When ordered PdGe0.5Si0.5 (P21/m) is calculated with PW91, the mean density of states in a window of roughly ±0.2 eV centred on EF is 0.281 states/eV per atom.
When ordered W0.5Mo0.5N (P-3m1) (-2% biaxial strain parallel to (0001)) is calculated with PBE, the cell length a is 2.800 Å, the lattice constant c is 5.820 Å, the theoretical density is 12.93 g cm⁻³, the avg. NN distance rNN is 2.174 Å, the shortest bond length from Mo to its first coordination sphere is 2.178 Å and the longest Mo–neighbour distance in the first coordination sphere is 2.178 Å.
We ran PET-OMAD-S (machine-learned potential) on InGa3Al4N8 (Cm) (+1.5% uniaxial strain along [001]) and found that its volume per atom is 11.5 Å³/atom.
We ran PBEsol+D3(BJ) on RbCaInP2 (P-4m2) (+2.4% biaxial (001) strain at constant perpendicular cell length) and found that its energy relative to the unstrained structure is 7.956 meV atom⁻¹ and its average in-plane stress (σxx + σyy)/2 (tensile > 0) is 1.710 GPa.
We ran PBE on Mg2Cd2SeTe3 (R3m) and found that its electron band mass is 0.11 m₀.
We ran PBEsol on W2BSi (P-6m2) and found that its elastic modulus C13 is 199.7 GPa, its elastic modulus C33 is 496.5 GPa, its elastic modulus C44 is 204.8 GPa and its VRH Poisson's ratio is 0.352.
We ran PBEsol on B2 GdCd and found that its calculated energy band gap is 0.00 eV.
When Sb4Al2P3As3 (P3m1) (at 1 GPa) is calculated with PBE+D3(BJ), the volume per atom is 26.3 Å³/atom.
When HfWC2 (P4/mmm) is calculated with PBE, the theoretical density is 14.13 g cm⁻³, the avg. NN distance rNN is 2.237 Å, the cell length a is 3.185 Å, the lattice constant c is 4.473 Å and the average W-site bond length (6 nearest neighbors) is 2.247 Å.
We ran GFN1-xTB (tight binding) on WMo2S6 (P3m1) (ε_[11-20] = -2%, uniaxial) (remark: doubtful: it relaxed to a cell whose proportions differ from the given one's by over 8%) and found that its electron band mass is 0.90 m₀.
When TiSi (titanium monosilicide) (P4/nmm) is calculated with r²SCAN, the volume per atom is 15.0 Å³/atom.
When LiGaTe2 (lithium gallium ditelluride) (R-3m) is calculated with PET-OMAD-S (machine-learned potential), the bulk modulus is 37 GPa.
When Y2HfSiO7 (Cm) is calculated with r2SCAN+rVV10, the ΔHf is -3.64 eV/atom.
When ordered Cs0.5Na0.5F (P4/mmm) is calculated with PBEsol, the electron band mass is 0.52 m₀.
We ran PBEsol on TaVH (Cm) (-3% biaxial strain parallel to (001)) and found that its cell length a is 4.460 Å, its unit-cell parameter b is 3.121 Å, its lattice constant c is 4.665 Å, its theoretical density is 11.91 g cm⁻³, its avg. NN distance rNN is 1.812 Å and its shortest bond length from H to its first coordination sphere is 1.758 Å.
We ran PBEsol on SiC (C2/m) and found that its mean density of states in a window of roughly ±0.4 eV centred on EF is 0.072 states/eV per atom.
We ran PBE on ordered InP0.5Sb0.5 (P-4m2) (remark: doubtful) and found that its Hill-averaged shear modulus GH is 22.09 GPa, its modulus of elasticity (Hill average) is 57.09 GPa, its elastic modulus C11 is 76.85 GPa, its elastic modulus C12 is 25.39 GPa, its elastic modulus C13 is 34.70 GPa and its elastic modulus C33 is 68.07 GPa.
We ran Stillinger-Weber (force field) on a 2D slab of ordered MoS1.5Se0.5 (-1% in-plane biaxial strain) and found that its energy relative to the unstrained structure is 2.411 meV atom⁻¹ and its average in-plane stress (tensile positive) is -1.369 N/m.
When LaRu3Si2 (P6/mmm) (-2.4% biaxial (0001) strain at constant perpendicular cell length) is calculated with LAK, the calculated energy band gap is 0.00 eV. When unstrained LaRu3Si2 (phase not stated) is measured, the band gap is 0 eV (a metal, no gap).
When ordered Ge0.75Si0.25 (P3m1) (+1.5% biaxial strain parallel to (0001)) is calculated with GFN1-xTB (tight binding), the volume per atom is 24.2 Å³/atom.
When AuSbS2 (R3m) is calculated with PBEsol, the ΔHf is 0.05 eV/atom.
When TiTeO4 (Cmmm) (on the lattice of HfTeO4) is calculated with r²SCAN, the calculated Eg (direct) is 1.247 eV.
We ran SevenNet-l3i5 (machine-learned potential) on InLiO (P4/mmm) (-1.5% biaxial strain parallel to (001)) and found that its energy relative to the unstrained structure is 3.730 meV atom⁻¹ and its average in-plane stress (σxx + σyy)/2 (tensile > 0) is -3.046 GPa.
We ran PBE+D3(BJ) on TlInS3 (R3m) (-1% biaxial strain parallel to (0001)) and found that its cell length a is 3.840 Å, its lattice constant c is 26.14 Å, its theoretical density is 6.198 g cm⁻³, its avg. NN distance rNN is 2.609 Å, its shortest bond length from Tl to its first coordination sphere is 2.583 Å and its longest Tl–neighbour distance in the first coordination sphere is 2.910 Å.